Computed values

[r²SCAN] tetragonal CaCdF4 (I4_1/amd): electronic permittivity = 2.40, lowest optical vibration at Γ = 93 cm⁻¹, highest vibration at Γ, with the longitudinal shift = 439 cm⁻¹
[r²SCAN] monoclinic Ba3Be4Si4B4O21 (Pc): electronic permittivity = 2.99, lowest optical vibration at Γ = 67 cm⁻¹, highest vibration at Γ, with the longitudinal shift = 1218 cm⁻¹, mean frequency of the polar vibrations = 143 cm⁻¹
[r²SCAN] WSeS (P31m): electronic permittivity = 13.87
[r2SCANh] rhombohedral CdGaPS (R3m): electronic permittivity = 7.08, lowest optical vibration at Γ = 60 cm⁻¹, highest vibration at Γ, with the longitudinal shift = 378 cm⁻¹
[r2SCANh] orthorhombic bismuth indate (Pnma): electronic permittivity = 5.37, lowest optical vibration at Γ = 70 cm⁻¹, highest vibration at Γ, with the longitudinal shift = 612 cm⁻¹
[HSE06+D3] rhombohedral AsTeI (R3m): electronic permittivity = 14.62, lowest optical vibration at Γ = 78 cm⁻¹, highest vibration at Γ, with the longitudinal shift = 239 cm⁻¹
[HSEsol] orthorhombic AsP4 (Cmc2_1): electronic permittivity = 7.21, lowest optical vibration at Γ = 25 cm⁻¹, highest vibration at Γ, with the longitudinal shift = 499 cm⁻¹
[r²SCAN] orthorhombic scandium orthoarsenate (Cmcm): electronic permittivity = 3.46, lowest optical vibration at Γ = 127 cm⁻¹, highest vibration at Γ, with the longitudinal shift = 977 cm⁻¹
[r²SCAN] HBO2 (P21): electronic permittivity = 2.71, lowest optical vibration at Γ = 136 cm⁻¹, highest vibration at Γ, with the longitudinal shift = 3282 cm⁻¹
[r²SCAN] monoclinic Li5Al10Nb3V2N20 (P2_1): electronic permittivity = 5.54, lowest optical vibration at Γ = 49 cm⁻¹, highest vibration at Γ, with the longitudinal shift = 926 cm⁻¹
[PBEsol+U] monoclinic CaCrP2O7 (P2_1/c): electronic permittivity = 3.07, lowest optical vibration = 71 cm⁻¹, highest vibration at Γ, with the longitudinal shift = 1176 cm⁻¹, polar coupling factor 1/ε∞ − 1/ε0 = 0.202
[HSE06, on the structure from r2SCAN+U] tetragonal nickel(II) niobate (P4_2/mnm): electronic permittivity = 5.49
[r2SCANh] orthorhombic silver tetrathioarsenate (Pmn2_1): electronic permittivity = 6.48, lowest optical vibration at Γ = 27 cm⁻¹, highest vibration at Γ, with the longitudinal shift = 412 cm⁻¹
[PBE0] orthorhombic LuZn3Hf3F21 (Cmc2_1): electronic permittivity = 1.98, lowest optical vibration at Γ = -13 cm⁻¹, highest vibration at Γ, with the longitudinal shift = 661 cm⁻¹
[r²SCAN] CaSn3Te4 (R3m): electronic permittivity = 32.14
[r2SCANh] tetragonal Li5Sc4WIr4CuSn5 (I-4): electronic permittivity = 17.06, lowest optical vibration at Γ = 94 cm⁻¹, highest vibration at Γ, with the longitudinal shift = 422 cm⁻¹
[r2SCAN0] H-type lanthanum pyrosilicate: electronic permittivity = 3.19, lowest optical vibration at Γ = 52 cm⁻¹, highest vibration at Γ, with the longitudinal shift = 1090 cm⁻¹
[r²SCAN] orthorhombic CsTaWO6 (Ima2): electronic permittivity = 4.55, lowest optical vibration at Γ = -11 cm⁻¹, highest vibration at Γ, with the longitudinal shift = 972 cm⁻¹
[r²SCAN] InAlS3 (P61): electronic permittivity = 5.01, lowest optical vibration at Γ = 43 cm⁻¹, highest vibration at Γ, with the longitudinal shift = 503 cm⁻¹, mean frequency of the polar vibrations = 176 cm⁻¹
[r2SCANh] tetragonal neodymium orthoniobate (I4_1/amd): electronic permittivity = 3.59, lowest optical vibration at Γ = 82 cm⁻¹, highest vibration at Γ, with the longitudinal shift = 906 cm⁻¹
[B3LYP] tetragonal NaLiAlBTe4 (I-4): electronic permittivity = 5.79, lowest optical vibration at Γ = 52 cm⁻¹, highest vibration at Γ, with the longitudinal shift = 505 cm⁻¹
[r²SCAN] orthorhombic hafnium diphosphate (P2_12_12_1): electronic permittivity = 2.68, lowest optical vibration at Γ = 25 cm⁻¹, highest vibration at Γ, with the longitudinal shift = 1292 cm⁻¹
[HSE] cubic Bi2Ge2O7 (Fd-3m): electronic permittivity = 5.23, lowest optical vibration at Γ = -70 cm⁻¹, highest vibration at Γ, with the longitudinal shift = 706 cm⁻¹
[r²SCAN] GeWO5 (I-4): electronic permittivity = 4.82, lowest optical vibration at Γ = -39 cm⁻¹, highest vibration at Γ, with the longitudinal shift = 1060 cm⁻¹, largest principal Born charge of W = 12.01 e, largest principal refractive index = 2.20
[r2SCAN+U] Li2Cu6Ti3GeO12 (P-1): electronic permittivity = 5.98, lowest optical vibration at Γ = 54 cm⁻¹, highest vibration at Γ, with the longitudinal shift = 779 cm⁻¹, static birefringence = 1.66, lowest polar vibration = 126 cm⁻¹
[r2SCANh] hexagonal CuTa3O8 (P-62m): electronic permittivity = 5.84, lowest optical vibration at Γ = 26 cm⁻¹, highest vibration at Γ, with the longitudinal shift = 891 cm⁻¹
[HSE06, on the structure from r2SCAN+U] CaCuO2 (P4/mmm): electronic permittivity = 4.94
[r²SCAN] orthorhombic LuB3O6 (Ibam): electronic permittivity = 3.10, lowest optical vibration at Γ = 58 cm⁻¹, highest vibration at Γ, with the longitudinal shift = 1557 cm⁻¹
[r²SCAN] cubic Ba2HfZrO6 (Fm-3m): electronic permittivity = 4.41, lowest optical vibration at Γ = 43 cm⁻¹, highest vibration at Γ, with the longitudinal shift = 808 cm⁻¹, mean frequency of the polar vibrations = 139 cm⁻¹, least principal static permittivity = 44.6
[HSE] triclinic CsCN3 (P-1): electronic permittivity = 2.24, lowest optical vibration at Γ = 27 cm⁻¹, highest vibration at Γ, with the longitudinal shift = 2244 cm⁻¹
[r2SCANh] hexagonal BiTa7O19 (P-6c2): electronic permittivity = 5.14, lowest optical vibration at Γ = 41 cm⁻¹, highest vibration at Γ, with the longitudinal shift = 1009 cm⁻¹
[r²SCAN] tetragonal La2Ti2O5S2 (I4/mmm): electronic permittivity = 6.23, lowest optical vibration at Γ = -90 cm⁻¹, highest vibration at Γ, with the longitudinal shift = 1025 cm⁻¹